1. rhombohedral BaTiO₃, +2% uniaxial strain along [0001], other dimensions held: DFT-PBE mean NN distance 2.053 Å, shortest O–X distance (X in the first shell) 1.863 Å, first-shell O bond distance (max.) 1.863 Å
2. LiGaSSe, sheet, on the lattice of InGaSSe: DFT-PBE mean NN distance 2.461 Å, vertical distance between the top and bottom atoms 4.158 Å
3. CaPdCoSb2 in I-4m2, on the lattice of CaPdCoAs2: DFT-PBE mean NN distance 2.614 Å, average of the 5 shortest interatomic distances from the Sb site 2.491 Å
4. tetragonal RbCu₄S₃ in P4/mmm, +1.8% shear strain between [110] and [001]: DFT-PBE mean NN distance 2.477 Å, shortest Rb–X distance (X in the first shell) 3.433 Å, first-shell Rb bond distance (max.) 3.950 Å
5. triclinic AgScSTe in P1, on the lattice of AgInSTe: DFT-PBE mean NN distance 2.591 Å, average of the 4 shortest interatomic distances from the Sc site 2.649 Å
6. orthorhombic FeCoB in Amm2, +3% uniaxial strain along [100], other dimensions held: DFT-PBE mean NN distance 2.110 Å, shortest Fe–X distance (X in the first shell) 2.151 Å, first-shell Fe bond distance (max.) 2.741 Å
7. Y4AlGaN6 in Cm, on the lattice of In4AlGaN6: DFT-r2SCAN mean NN distance 2.010 Å, average of the 4 shortest interatomic distances from the Y site 2.231 Å
8. trigonal AgGaSeTe in P3m1, -2.4% uniaxial strain along [0001], other dimensions held: DFT-PBEsol mean NN distance 2.733 Å, shortest Ag–X distance (X in the first shell) 2.770 Å, first-shell Ag bond distance (max.) 3.133 Å
9. BaGeO₂, 2D slab, on the lattice of PbGeO2: DFT-PBE mean NN distance 2.038 Å, vertical distance between the top and bottom atoms 2.847 Å, average of the 3 shortest interatomic distances from the Ba site 2.624 Å
10. monoclinic TaHf₃Si₃Ge in Pm, on the lattice of TaTi3Si3Ge: DFT-PBEsol mean NN distance 2.575 Å, average of the 12 shortest interatomic distances from the Hf site 2.783 Å
11. shandite Ni₃Pb₂S₂, on the lattice of Rh3Pb2S2: DFT-PBEsol mean NN distance 2.362 Å, average of the 2 shortest interatomic distances from the Ni site 2.170 Å
12. PdPt5Ge3 in Amm2, +5.4% shear strain between [100] and [001]: DFT-PBEsol mean NN distance 2.496 Å, shortest Ge–X distance (X in the first shell) 2.450 Å, first-shell Ge bond distance (max.) 2.877 Å
13. K2ClBr in C2/m, +4.5% shear strain between [100] and [010]: DFT-PBEsol mean NN distance 3.115 Å, shortest K–X distance (X in the first shell) 3.075 Å, first-shell K bond distance (max.) 3.322 Å
14. rhombohedral HgCdSeTe in R3m, on the lattice of HgZnSeTe: DFT-PBE mean NN distance 2.646 Å, average of the 4 shortest interatomic distances from the Cd site 2.702 Å
15. In2O3 in Pbcn, +1.5% biaxial strain in the (001) plane, other dimensions held: DFT-r2SCAN mean NN distance 2.163 Å, shortest In–X distance (X in the first shell) 2.152 Å, first-shell In bond distance (max.) 2.334 Å
16. cubic InN, -2.4% biaxial strain in the (001) plane, other dimensions held: DFT-PBEsol mean NN distance 2.122 Å, shortest N–X distance (X in the first shell) 2.122 Å, first-shell N bond distance (max.) 2.122 Å
17. orthorhombic YSc₄N₅ in Immm, +1.6% biaxial strain in the (001) plane, other dimensions held: DFT-r2SCAN mean NN distance 2.279 Å, shortest Sc–X distance (X in the first shell) 2.257 Å, first-shell Sc bond distance (max.) 2.350 Å
18. cubic MoRu₂Al in Fm3̄m, on the lattice of NbRu2Al: DFT-PBEsol mean NN distance 2.651 Å, average of the 8 shortest interatomic distances from the Mo site 2.651 Å
19. CoPtGeSi in P21, +2.4% uniaxial strain along [100], other dimensions held: DFT-PBE mean NN distance 2.403 Å, shortest Pt–X distance (X in the first shell) 2.387 Å, first-shell Pt bond distance (max.) 2.983 Å
20. WTi3O8 in P2/m, +1.5% shear strain between [010] and [001]: DFT-PBEsol mean NN distance 1.940 Å, shortest O–X distance (X in the first shell) 1.908 Å, first-shell O bond distance (max.) 2.022 Å
21. rhombohedral BiNiO₃ in R3c, +1% biaxial strain in the (0001) plane, other dimensions held: DFT-PBEsol mean NN distance 2.034 Å, shortest Bi–X distance (X in the first shell) 2.363 Å, first-shell Bi bond distance (max.) 2.407 Å
22. tetragonal TiSi₃O₈ in P4̄m2, on the lattice of GeSi3O8: DFT-r2SCAN mean NN distance 1.602 Å, average of the 4 shortest interatomic distances from the Ti site 1.760 Å
23. monoclinic PbCd₃Se₂Te₂ in Pm, -2.4% biaxial strain in the (010) plane, other dimensions held: DFT-PBE mean NN distance 2.739 Å, shortest Te–X distance (X in the first shell) 2.782 Å, first-shell Te bond distance (max.) 3.103 Å
24. trigonal VW₂NbS₈ in P3m1, +2.25% biaxial strain in the (0001) plane, other dimensions held: PBE+D3(BJ) mean NN distance 2.423 Å, shortest V–X distance (X in the first shell) 2.375 Å, first-shell V bond distance (max.) 2.380 Å